Computed values

PBE+D3 run on Dy4GaSbS9 (Aea2) finished: formation energy = -1.66 eV/atom